First-principles data

r²SCAN+D3(BJ) run on SO2 in Aea2, at 0.5 GPa finished: harmonic average of the effective mass of holes over crystal directions = 1.760 m_e